{"formula": "VPd9In2", "sg": "No. 123", "xc": "r2SCAN + spin-orbit coupling", "magnetocrystalline anisotropy K [MJ/m³]": -0.18, "magnetic anisotropy energy (MAE) [meV per magnetic atom]": -0.20}
{"formula": "FeAl", "sg": "No. 123", "xc": "r2SCAN + spin-orbit coupling", "magnetocrystalline anisotropy K [MJ/m³]": -0.099, "magnetic anisotropy energy (MAE) [meV per magnetic atom]": -0.016}
{"formula": "Fe2NiPt3", "sg": "No. 123", "xc": "r2SCAN + spin-orbit coupling", "magnetocrystalline anisotropy K [MJ/m³]": 5.35, "magnetic anisotropy energy (MAE) [meV per magnetic atom]": 0.91, "magnetic anisotropy field HK [T]": 11, "hardness parameter κ": 2.13, "theoretical maximum energy product [kJ/m³]": 294}
{"formula": "MoMn2P", "sg": "Cmcm", "xc": "r2SCAN + spin-orbit coupling", "magnetocrystalline anisotropy K [MJ/m³]": 0.48, "magnetic anisotropy energy (MAE) [meV per magnetic atom]": 0.078}
{"formula": "Ta6FeRu", "sg": "No. 139", "xc": "r2SCAN + spin-orbit coupling", "magnetocrystalline anisotropy K [MJ/m³]": -1.31, "magnetic anisotropy energy (MAE) [meV per magnetic atom]": -1.1}
{"formula": "Ca2MnN2", "sg": "No. 12", "xc": "r2SCAN + spin-orbit coupling", "magnetocrystalline anisotropy K [MJ/m³]": 0.029, "magnetic anisotropy energy (MAE) [meV per magnetic atom]": 0.014}
{"formula": "Y2FeAuC", "sg": "No. 123", "xc": "r2SCAN + spin-orbit coupling", "magnetocrystalline anisotropy K [MJ/m³]": -0.44, "magnetic anisotropy energy (MAE) [meV per magnetic atom]": -0.26}
{"formula": "CaFe2Si2B", "sg": "No. 123", "xc": "r2SCAN + spin-orbit coupling", "magnetocrystalline anisotropy K [MJ/m³]": -0.54, "magnetic anisotropy energy (MAE) [meV per magnetic atom]": -0.14}